First-principles data

Compound & Symmetry & Case & Method & Energy difference ΔE with respect to the unstrained lattice [meV per atom] & Half-trace of the in-plane stress tensor (compression negative) [GPa] \\
\hline
trigonal GaInSSe & P3m1 & biaxially strained by +1.5% in the (0001) plane & rev-vdW-DF2 & 2.600 & 1.173 \\